DFT results

[LDA] Bi7Sb (space group R3m): volume = 33.6 Å³ per atom
[r2SCAN] ordered Ba0.5Sr0.5La2MgO5 (space group I422): volume = 15.2 Å³ per atom